When Al(CH3CH(CH2)CH3)3 adsorbed on Al/Co-terminated CoAl(110) precovered with 3.8 CO per nm² (1.6 nm² cell) is calculated with rev-vdW-DF2 (remark: an adsorbed state may be short-lived; it may split as it lands), the d_C–H of the adsorbed species is 1.17 Å. We ran rev-vdW-DF2 on CH3-precovered (8.2 nm⁻²), Al-terminated θ-CuAl2(001) with adsorbed CH4 (simulation cell of 1.46 nm² in the surface plane) and found that its d_C–H of the adsorbed species is 1.10 Å. We ran rev-vdW-DF2 on Ta(CH3)3Cl adsorbed on Si-terminated TaSi2(10-12) (remark: some starts fell apart, so it may be short-lived) and found that its d_C–H of the adsorbed species is 1.15 Å and its d_Ta–Cl of the adsorbed species is 2.92 Å. We ran rev-vdW-DF2 on surface-bound Al(CH3CH(CH2)CH3)2(acac) on IrAl(110) terminated by both aluminum and iridium atoms (acac: acetylacetonate) and found that its d_C–H of the adsorbed species is 1.17 Å, its longest Al-O bond length in the adsorbate is 1.88 Å and its longest C-O bond length in the adsorbate is 1.47 Å.